Within GGA-PBEsol, ZrTiNb2Mn8 in P3m1 is found to have a formation energy of -0.23 eV per atom.